Simulation summary

Task: estimate the MACE-MPA-0 (machine-learned potential) result for O6Sn2Ti in P-31m (P-31m configuration, 33% heteroatomic pairs) (remark: doubtful: a label or description may not fit the structure that was computed).
Answer: energy relative to the P-31m ordering with 67% unlike pairs -64.78 meV per atom

Task: estimate the r²SCAN result for CoNiSi4 in Pmmn (-3% (100) biaxial strain).
Answer: lattice constant a 3.848 Å, b-axis lattice constant 5.183 Å, c-axis length 7.310 Å, crystallographic density D_x 5.238 g/cm3, mean distance to the closest neighbouring atom 2.241 Å and min. Co–1NN distance 2.225 Å

Q: What does PET-OMat-S (machine-learned potential) give for LaMn2NSi in Cmcm?
A: The atomic volume is 14.7 A^3/atom.

Q: What does r²SCAN give for Tl2Se in P-3m1?
A: The bulk modulus K is 17 GPa.

Q: What does r²SCAN+rVV10 give for Ti3Co2Al3 in P-62m?
A: The ΔE_f is -0.44 eV/atom.

Task: estimate the PBEsol+U+SOC result for Na2ScSe4Ti in P2/m.
Answer: maximum site-projected spin moment 0.897 Bohr magnetons and maximum absolute local orbital moment 0.008 Bohr magnetons

Q: What does r²SCAN give for Cu4Zn5 in I4/mmm?
A: The atomic volume is 12.7 A^3/atom.

Q: What does LDA give for C3H9ClPb in P21/m (remark: doubtful: it includes the strain energy of another functional's geometry)?
A: The ΔE_f is -0.26 eV/atom.

Task: estimate the r²SCAN result for BrCa4IP2 in R-3m.
Answer: elastic stiffness constant C13 19.35 GPa, elastic stiffness constant C33 58.38 GPa, elastic stiffness constant C44 20.11 GPa, ν_VRH 0.236, longitudinal wave velocity of the polycrystalline aggregate 4.699 km/s and polycrystalline transverse sound velocity 2.763 km/s

Task: estimate the M06 result for CoCuS2 in P63/mmc.
Answer: calculated E_g (direct) 2.980 eV

Task: estimate the r²SCAN result for CaBi3Fe3TiO12 in R3 (on the lattice of SrBi3Fe3TiO12).
Answer: maximum site-projected spin moment 4.022 Bohr magnetons

Q: What does LDA give for CHf6 in P-31m?
A: The atomic volume is 18.8 A^3/atom.

Q: What does PET-MAD-S 1.6 (machine-learned potential) give for Bi2O6Zn in C2?
A: The lowest zone-centre optic mode frequency (negative when imaginary) is 81.25 1/cm.

Task: estimate the SevenNet-0 (machine-learned potential) result for CoOsZr2 in R-3m (+3% equibiaxial strain in (110), other strain components zero) (remark: not the ground state).
Answer: strain-induced change in total energy 34.20 meV per atom and mean in-plane normal stress in the tension-positive convention 10.02 GPa

Q: What does r²SCAN+rVV10 give for Ta4ReTe10 in Cm (-1% biaxial strain in the (001) plane)?
A: The atomic volume is 26.5 A^3/atom.

Task: estimate the r²SCAN result for Ag4Au5Pd in P2/m.
Answer: electronic density of states near the Fermi level (within about 0.2 eV) 0.292 states/eV per atom, Voigt–Reuss–Hill shear modulus 29.25 GPa, polycrystalline Young's modulus (Hill) 81.84 GPa, ν_VRH 0.399, longitudinal wave velocity of the polycrystalline aggregate 3.431 km/s and polycrystalline transverse sound velocity 1.406 km/s